Calculations on L12 PtCu3 with MEAM (force field) yield a volume of 12.7 Å^3/atom.